Q: What does r2SCAN meta-GGA give for an In atom (neighbours O at 2.10, 2.10, 2.21 and 2.21 Å; H at 1.85 Å; nearest metal Ga at 3.18 Å; 1.85 Å from the defect) at an O vacancy holding one H (charge +1; as H on metal; the missing O was bonded to 3 Ga; nearest metals Ga at 1.6 Å, Ga at 2.1 Å, Ga at 2.7 Å, Ga at 2.8 Å and In at 3.3 Å) in a-InGaZnO4 obtained at a quenching rate of 3 K ps⁻¹ (remark: not checked against measurements; a learned potential made the glass; includes a lasting rearrangement of the glass; without the cell's charged background, about 0.2 eV higher per unit of positive charge; with the core hole its sign may differ)?
A: The In 1s binding energy shift in the initial-state approximation, relative to the In mean in the pristine film is 0.06 eV and the initial-state In 1s core-level binding energy shift relative to the same atom in the defect-free structure is -0.60 eV.